Calculations on CdGe2 [#166] with PET-OMat-S (machine-learned potential) yield a second-order elastic constant C44 of 6.08 GPa, a VRH Poisson's ratio of 0.364, a polycrystalline longitudinal elastic wave velocity v_l of 3.181 km s⁻¹, an aggregate shear-wave velocity V_S of 1.472 km s⁻¹ and a Θ_D (elastic) of 172.6 K.
Calculations on HfZr2Pt4Bi4 [#121] with PET-OMAD-S (machine-learned potential) yield a second-order elastic constant C44 of 40.69 GPa, a VRH Poisson's ratio of 0.340, a polycrystalline longitudinal elastic wave velocity v_l of 3.534 km s⁻¹, an aggregate shear-wave velocity V_S of 1.740 km s⁻¹ and a Θ_D (elastic) of 201.2 K.
With MACE-MPA-0 (machine-learned potential), we obtain for Nb5RuGe2 [#115] a second-order elastic constant C44 of 57.52 GPa, a VRH Poisson's ratio of 0.339, a polycrystalline longitudinal elastic wave velocity v_l of 5.730 km s⁻¹, an aggregate shear-wave velocity V_S of 2.831 km s⁻¹ and a Θ_D (elastic) of 371.6 K.
With DFT (LDA), we obtain for CoIr2Zn [#99] (remark: doubtful) a second-order elastic constant C44 of 156.2 GPa, a VRH Poisson's ratio of 0.286, a polycrystalline longitudinal elastic wave velocity v_l of 5.174 km s⁻¹, an aggregate shear-wave velocity V_S of 2.834 km s⁻¹ and a Θ_D (elastic) of 404.7 K.
With MACE-MPA-0 (machine-learned potential), we obtain for AgPSe2 [#166] a second-order elastic constant C44 of 19.09 GPa, a VRH Poisson's ratio of 0.349, a polycrystalline longitudinal elastic wave velocity v_l of 3.809 km s⁻¹, an aggregate shear-wave velocity V_S of 1.836 km s⁻¹ and a Θ_D (elastic) of 224.0 K.
Calculations on Mn5Fe2Pd7 [#123] with DFT-PBEsol (remark: not the ground state) yield a second-order elastic constant C44 of 84.19 GPa and a largest atomic spin magnetic moment of 3.950 Bohr magnetons.
With DFT-PBEsol, we obtain for RbTlHg2Sb2 [P-3m1] a second-order elastic constant C44 of 11.47 GPa, a VRH Poisson's ratio of 0.297, a polycrystalline longitudinal elastic wave velocity v_l of 2.308 km s⁻¹, an aggregate shear-wave velocity V_S of 1.239 km s⁻¹ and a Θ_D (elastic) of 128.4 K.
With PET-OMAD-S (machine-learned potential), we obtain for YPd2Zn3 [P6/mmm] a second-order elastic constant C44 of 49.49 GPa, a VRH Poisson's ratio of 0.313, a polycrystalline longitudinal elastic wave velocity v_l of 4.674 km s⁻¹, an aggregate shear-wave velocity V_S of 2.439 km s⁻¹ and a Θ_D (elastic) of 319.1 K.
Calculations on Hf4FeAl2O [#164] with SevenNet-0 (machine-learned potential) yield a second-order elastic constant C44 of 39.17 GPa, a VRH Poisson's ratio of 0.401, a polycrystalline longitudinal elastic wave velocity v_l of 4.060 km s⁻¹, an aggregate shear-wave velocity V_S of 1.648 km s⁻¹ and a Θ_D (elastic) of 215.4 K.
Calculations on Bi3O4I [#123] with MACE-MPA-0 (machine-learned potential) yield a second-order elastic constant C44 of 9.43 GPa, a VRH Poisson's ratio of 0.326, a polycrystalline longitudinal elastic wave velocity v_l of 3.183 km s⁻¹, an aggregate shear-wave velocity V_S of 1.617 km s⁻¹ and a Θ_D (elastic) of 198.8 K.
With rVV10, we obtain for As2Sb2Te3 [#166] a second-order elastic constant C44 of 30.77 GPa and a VRH Poisson's ratio of 0.265.
With PET-OMat-S (machine-learned potential), we obtain for AuInS2 [#84] a second-order elastic constant C44 of 2.86 GPa, a VRH Poisson's ratio of 0.219, a polycrystalline longitudinal elastic wave velocity v_l of 1.535 km s⁻¹, an aggregate shear-wave velocity V_S of 0.921 km s⁻¹ and a Θ_D (elastic) of 93.04 K.
With PET-OMat-S (machine-learned potential), we obtain for Nb2RuMo [P4/mmm] a second-order elastic constant C44 of 67.01 GPa, a VRH Poisson's ratio of 0.331, a polycrystalline longitudinal elastic wave velocity v_l of 5.869 km s⁻¹, an aggregate shear-wave velocity V_S of 2.950 km s⁻¹ and a Θ_D (elastic) of 386.7 K.
With SevenNet-l3i5 (machine-learned potential), we obtain for Ag12AuIn3 [#123] a second-order elastic constant C44 of 10.43 GPa, a VRH Poisson's ratio of 0.438, a polycrystalline longitudinal elastic wave velocity v_l of 3.103 km s⁻¹, an aggregate shear-wave velocity V_S of 1.030 km s⁻¹ and a Θ_D (elastic) of 131.1 K.
Calculations on PdCo2PtSn2 [#156] with PET-OMat-S (machine-learned potential) yield a second-order elastic constant C44 of 21.62 GPa, a VRH Poisson's ratio of 0.422, a polycrystalline longitudinal elastic wave velocity v_l of 3.821 km s⁻¹, an aggregate shear-wave velocity V_S of 1.402 km s⁻¹ and a Θ_D (elastic) of 188.6 K.
Calculations on Ti4Mo [R-3m] with EAM (force field) yield a second-order elastic constant C44 of 40.45 GPa, a VRH Poisson's ratio of 0.333, a polycrystalline longitudinal elastic wave velocity v_l of 5.856 km s⁻¹, an aggregate shear-wave velocity V_S of 2.932 km s⁻¹ and a Θ_D (elastic) of 378.5 K. In experiments on Ti0.8Mo0.2 (alloy, bcc (β), Im-3m), the Debye temperature is 305 K (calorimetric, low-temperature specific heat).
With PET-OMat-S (machine-learned potential), we obtain for MnCo3Pd2Ni2 [#115] a second-order elastic constant C44 of 103.2 GPa, a VRH Poisson's ratio of 0.309, a polycrystalline longitudinal elastic wave velocity v_l of 5.158 km s⁻¹, an aggregate shear-wave velocity V_S of 2.710 km s⁻¹ and a Θ_D (elastic) of 390.1 K.
With MACE-MPA-0 (machine-learned potential), we obtain for Zr6C [P-31m] a second-order elastic constant C44 of 28.59 GPa, a VRH Poisson's ratio of 0.348, a polycrystalline longitudinal elastic wave velocity v_l of 4.666 km s⁻¹, an aggregate shear-wave velocity V_S of 2.253 km s⁻¹ and a Θ_D (elastic) of 274.0 K.
Calculations on CuPdAu2In [#156] with PET-OMat-S (machine-learned potential) yield a second-order elastic constant C44 of 24.15 GPa, an ω_max(Γ) of the simulation cell of 198.9 cm⁻¹, a VRH Poisson's ratio of 0.401, a polycrystalline longitudinal elastic wave velocity v_l of 3.386 km s⁻¹, an aggregate shear-wave velocity V_S of 1.377 km s⁻¹ and a Θ_D (elastic) of 175.2 K.
Calculations on Zn5S4Te [I-4] with Stillinger-Weber (force field) yield a second-order elastic constant C44 of 34.18 GPa, a VRH Poisson's ratio of 0.329, a polycrystalline longitudinal elastic wave velocity v_l of 5.122 km s⁻¹, an aggregate shear-wave velocity V_S of 2.585 km s⁻¹ and a Θ_D (elastic) of 309.8 K.
With EAM (force field), we obtain for Au7Cu2 [#162] a second-order elastic constant C44 of 30.46 GPa, a VRH Poisson's ratio of 0.402, a polycrystalline longitudinal elastic wave velocity v_l of 3.450 km s⁻¹, an aggregate shear-wave velocity V_S of 1.395 km s⁻¹ and a Θ_D (elastic) of 186.8 K.
With HSE12+SOC, we obtain for CsCl-type MgY a second-order elastic constant C44 of 48.30 GPa, a VRH Poisson's ratio of 0.244, a polycrystalline longitudinal elastic wave velocity v_l of 4.933 km s⁻¹, an aggregate shear-wave velocity V_S of 2.871 km s⁻¹ and a Θ_D (elastic) of 313.3 K. When it is measured, the C44 is 39 GPa.
With DFT (r2SCAN), we obtain for Ta2MnIn [#123] (at the lattice parameters of Hf2MnIn) a second-order elastic constant C44 of 24.89 GPa.
With PET-OMat-S (machine-learned potential), we obtain for Mo3Co2Ni [#187] (remark: doubtful: the cell is unstable against strain in DFT) a second-order elastic constant C44 of 84.71 GPa and a VRH Poisson's ratio of 0.426.